amorphous In-Ga-Zn oxide (In:Ga:Zn = 2:1:1), O atom (of a hydroxyl; neighbours Ga at 1.87 Å (which has 4 O), Ga at 1.94 Å (6 O); H at 1.007 Å; 1.01 Å from the defect) at interstitial H (charge +1; as a hydroxyl; nearest metals Ga at 2.3 Å, In at 2.4 Å, Ga at 2.5 Å, Ga at 2.8 Å and In at 3.0 Å) by r2SCAN with a full core hole (remark: such values missed their lab check; a learned potential made the glass) → O K-edge XAS onset shift vs. the same atom in the defect-free structure 1.76 eV, shift of the intensity-weighted mean energy of the O K-edge absorption vs. the same atom with the defect absent 1.07 eV
amorphous InGaZnO4, O atom (bonded to 3 In and 1 Ga; to 3 In without the defect; 2.75 Å from the defect) at an O vacancy holding one H (charge -1; as H on metal; the missing O was bonded to 2 In and 1 Ga; nearest metals Ga at 2.1 Å, Ga at 2.3 Å, In at 2.6 Å, In at 2.8 Å and In at 3.5 Å) by r2SCAN meta-GGA (remark: such values missed their lab check; a learned potential made the glass; it may ionize in a larger cell; metals trap two of the electrons, and in HSE06 such forms are almost never as stable as charge +1) → ¹⁷O QCC (C_Q) 0.95 MHz, asymmetry parameter of the nuclear quadrupole interaction 0.58
the gas-phase reaction MoCl5 + Si(OOH)(OSiH3)3 → Mo(OOSi(OSiH3)3)Cl4 + HCl, second reactant: a molecular model of a hydroperoxide; surface modeled: silica by ωB97M-V//ωB97X-D3(BJ) (remark: not checked against measurements; the new group bends back onto the metal, which a surface may not allow) → 298 K reaction enthalpy -39.2 kJ/mol, reaction free energy ΔG at 100 °C and 1 bar -13.3 kJ/mol, reaction free energy ΔG at 200 °C and 1 bar -6.3 kJ/mol, reaction free energy ΔG at 300 °C and 1 bar 0.6 kJ/mol, reaction free energy ΔG at 400 °C and 1 bar 7.3 kJ/mol
the reaction SiCl2* → SiCl* + Cl* on Si-terminated CoSi2(111) by r2SCAN+rVV10//rev-vdW-DF2 (remark: not checked against measurements) → reaction energy with each species adsorbed separately -0.22 eV
gas-phase ion-pair formation e⁻ + GeMe2F2 → GeMeF2⁻ + CH3⁺ + e⁻ by CCSD(T)//ωB97X-D3(BJ) (remark: not checked against measurements) → thermodynamic threshold energy at 0 K 10.87 eV
transformation of CH3C(O)OOH plus Si(GeH3)4 into CH3COOH plus Si(GeH3)3(OGeH3) under aqueous conditions, in pure water, 1 M undissociated molecules, continuum solvation only by r2SCAN-D4/SMD//B3LYP-D4 (remark: checked against only a few measurements) → ΔG at 25 °C -383.0 kJ/mol
cubic Al3Sc (space group #221), free-standing 0.61 nm thick (100) film, 3-atomic-layer slab, Al termination on both surfaces, ordered H overlayer adsorbed on the upper one at a coverage of 6 atoms/nm², 300 K, current ∥ [011] by r2SCAN meta-GGA (remark: not checked against measurements) → ballistic conductance per unit width 5.43 G₀/nm, specific ballistic conductance G_b/A 0.687 ×10¹⁵ S/m², ballistic G/A as a fraction of the bulk value 1.20, relative conductivity σ/σ_bulk (constant-τ approximation, same τ for both) 0.972, ballistic conductance normalised by that of the bare film for the same transport direction 1.00
the gas-phase oxidative addition CuCl + HI → CuHClI by ωB97M-V//ωB97X-D3(BJ) (remark: this method missed its lab check on transition metals' reaction enthalpies; a species has a lower, rearranged form; a species is a high-lying triplet, not what would really form) → 298 K reaction enthalpy 115.7 kJ/mol, reaction free energy ΔG at 100 °C and 1 bar 155.6 kJ/mol, reaction free energy ΔG at 200 °C and 1 bar 166.3 kJ/mol, reaction free energy ΔG at 300 °C and 1 bar 176.9 kJ/mol, reaction free energy ΔG at 400 °C and 1 bar 187.4 kJ/mol